Computed values

Compound; Space group; System; Theory; Result
tetragonal Zn9Au2Ho; I41/amd; (210)-oriented surface; r²SCAN; E_surf 1.1 J m⁻²
hexagonal Ba3CoC3N3; P63/m; -; HSE; theoretical Eg 1.2 eV